Computed values

[r²SCAN's bands with HSE06's correction to the gap (without spin-orbit coupling)] Rb₂ScInO₄ (space group P2/m, monoclinic), temperature: 300, carriers: electrons, doping: 19: computed band gap of the bands used = 4.37 eV